Computed values

With Boltzmann equation in the hybrid HSE06, we obtain for Mg2Ge2Sb3P (C2, No. 5) (temperature: 300) a direction-averaged lattice thermal conductivity κ_lat at 300 K from the HSE06 phonon BTE of 8.13 W/(m K), a lattice contribution to the thermal conductivity at 300 K, minimized over direction (Boltzmann equation, HSE06 hybrid functional) of 7.43 W/(m K), a κ_ph anisotropy ratio (max/min, 300 K, HSE06-BTE) of 1.15, a phonon ⟨Γ/ω⟩ at 300 K (HSE06, BTE) of 1.00 % and a wave-like tunneling fraction of κ_L at 300 K from the Boltzmann transport equation with HSE06 of 0.68 %.
With r²SCAN, we obtain for Ag3MgY4(010) (Pmmm, No. 47) an E_surf of 1.02 J m-2.
Calculations on Sc3Ti5N8 (R-3m) with r2SCAN, from the Fermi surface yield an average unscreened plasma frequency of 5.20 eV.
With r2SCAN+rVV10, we obtain for Cd2SiS4 (I-42m, No. 121) a calculated density of 3.73 g cm⁻³, a decomposition energy (negative if stable) of 7 meV/atom and a cohesive energy E_c of 3.61 eV per atom.
Calculations on Pt2Si3 (P63/mmc, No. 194) with r2SCAN, from the Fermi surface yield an average unscreened plasma frequency of 6.00 eV.
With strained cells' levels (r2SCAN, without spin-orbit coupling), we obtain for hawleyite (cadmium(II) sulfide) (temperature: 300, bands: hse06, carriers: holes, doping: 19) a valence-band deformation potential of 1.6 eV.
Calculations on Pb5Zr3Ti2O15 (Cm) with r²SCAN yield an atomic volume of 13.8 Å³/atom.
Calculations on ScKS2 (R-3m, No. 166) with r2SCAN+rVV10 yield a heat of formation of -2.06 eV per atom.
Calculations on Ti4GaSn (P-6m2) with r²SCAN yield a calculated density of 6.12 g cm⁻³, a decomposition energy (negative if stable) of 41 meV/atom, a cohesive energy E_c of 4.54 eV per atom and a density of states at the Fermi level of 0.61 per eV per atom.
With r²SCAN, we obtain for MoSmO4Cl (C2/m, No. 12) a phonon MFP at 50% of cumulative κ_L at 300 K from the Boltzmann transport equation with r2SCAN of 15.4 nm, a directionally averaged lattice thermal conductivity κ_l at 300 K for a monoisotopic composition (Peierls–Boltzmann equation, r2SCAN) of 1.93 W/(m K) and a τ_4ph⁻¹/τ_tot⁻¹ for heat-carrying modes (r2SCAN-BTE, T = 300 K) of 23.8 %.
With phonons alone in r2SCAN, at 300 K, we obtain for La5Au2 (C2/c) an electronic mean free path ℓ at T = 300 K calculated with r²SCAN of 1.3 nm.
Calculations on InCd2AgSe4 (Pmn21, No. 31) with HSE06 yield a theoretical min. direct gap of 1.29 eV.
With r²SCAN, we obtain for columbite titania a percentage of the positive CTE contribution offset by negative-Grüneisen modes at 300 K (r2SCAN) of 1 %, a direction-averaged CLTE at 300 K (full QHA with r2SCAN) of 6.6 ppm/°C and a mean (∂P/∂T)_V (300–1000 K, r2SCAN) of 5.23 MPa/K. Experiment gives TiO2 (rutile, P42/mnm) a linear thermal expansion coefficient of 8.3 10⁻⁶/K (commercial ceramic).
With r2SCAN+U, we obtain for the (1-20) surface of Zn9Mn3(PO4)8 (P-1) an E_surf of 0.74 J m-2.
With Boltzmann equation in r2SCAN+U, we obtain for VSnO4 (Cmmm, No. 65) an off-diagonal share of the phonon thermal conductivity at 300 K in an r2SCAN+U BTE calculation of 1.94 % and an average frequency-normalised phonon broadening at 300 K from r2SCAN+U Boltzmann transport calculations of 1.69 %.
With r²SCAN, we obtain for SrNiSi3 (I4mm) a net magnetization of 0.00 Bohr magnetons per atom.